Calculated properties

ωB97M-V//ωB97X-D3(BJ) run on gaseous NiOF⁺, quintet, cation of: fluorooxonickel (remark: the triplet is spin-contaminated, so the true gap may differ much; a ground state's spin is unsure) finished: electronic energy of the triplet relative to the quintet = 0.52 eV
PBE0-D3(BJ)//ωB97X-D3(BJ) run on gaseous V(NEtMe), name: (ethylmethylamido)vanadium (remark: the triplet is spin-contaminated, so the true gap may differ much) finished: electronic energy of the triplet relative to the quintet = 0.68 eV
ωB97M-V//ωB97X-D3(BJ) run on gaseous Mo(allyl)(CO)⁺, quintet, cation of: (allyl)(carbonyl)molybdenum (remark: a ground state's spin is unsure) finished: electronic energy of the triplet relative to the quintet = 0.12 eV
B2GP-PLYP-D3(BJ)//ωB97X-D3(BJ) run on gaseous Co(NMe2)2⁺, quintet, cation of: bis(dimethylamido)cobalt (remark: the triplet is spin-contaminated, so the true gap may differ much; a ground state's spin is unsure) finished: electronic energy of the triplet relative to the quintet = 0.60 eV
PBE0-D3(BJ)//ωB97X-D3(BJ) run on gaseous CoClBr2, name: dibromochlorocobalt (remark: the triplet is spin-contaminated, so the true gap may differ much) finished: electronic energy of the triplet relative to the quintet = 0.50 eV
r2SCAN-D4//ωB97X-D3(BJ) run on gaseous W(PF3), name: (trifluorophosphine)tungsten (remark: the triplet is spin-contaminated, so the true gap may differ much; a ground state's spin is unsure) finished: electronic energy of the triplet relative to the quintet = 0.40 eV
ωB97M-V//ωB97X-D3(BJ) run on gaseous RuF(NH2), name: amidofluororuthenium finished: electronic energy of the triplet relative to the quintet = 0.33 eV
ωB97M-V//ωB97X-D3(BJ) run on gaseous CoS2⁻, quintet, anion of: cobalt disulfide (remark: the triplet is spin-contaminated, so the true gap may differ much; a ground state's spin is unsure) finished: electronic energy of the triplet relative to the quintet = -0.01 eV
B2GP-PLYP-D3(BJ)//ωB97X-D3(BJ) run on gaseous MoCl2(OEt)⁻, quintet, anion of: dichloro(ethoxo)molybdenum finished: electronic energy of the triplet relative to the quintet = 0.46 eV
PBE0-D3(BJ)//ωB97X-D3(BJ) run on gaseous V(NH2)2⁻, quintet, anion of: diamidovanadium (remark: the triplet is spin-contaminated, so the true gap may differ much; a ground state's spin is unsure; the ion may have a lower form) finished: electronic energy of the triplet relative to the quintet = 0.16 eV
PBE0-D3(BJ)//ωB97X-D3(BJ) run on gaseous V(OH), name: hydroxovanadium (remark: the triplet is spin-contaminated, so the true gap may differ much) finished: electronic energy of the triplet relative to the quintet = 0.73 eV
ωB97M-V//ωB97X-D3(BJ) run on gaseous IrBr2⁺, quintet, cation of: iridium dibromide (remark: a ground state's spin is unsure) finished: electronic energy of the triplet relative to the quintet = 0.07 eV
ωB97M-V//ωB97X-D3(BJ) run on gaseous RuMeF2⁺, quintet, cation of: difluoro(methyl)ruthenium (remark: a ground state's spin is unsure) finished: electronic energy of the triplet relative to the quintet = 0.08 eV
PBE0-D3(BJ)//ωB97X-D3(BJ) run on gaseous MoCl(OEt), name: chloro(ethoxo)molybdenum finished: electronic energy of the triplet relative to the quintet = 0.79 eV